Computed values

r2SCAN run on Ag5 Sr2 Zn5 (Pmmm), Ca incorporated on the Sr sublattice (Ca_Sr) (next to 10 Ag and 8 Zn), 1 in 4 finished: a-axis length = 4.482 Å, b = 5.413 Å, unit cell dimension c = 9.709 Å, ⟨dNN⟩ (dopant site, 18-fold coordination) = 3.431 Å, volume change per atom = -1.338 %
PBEsol+D3 run on elemental gallium-III(110) surface (I4/mmm), 6.0 Å film finished: work function = 4.51 eV; vs experiment: Ga (orthorhombic, Cmce): work function = 4.2 eV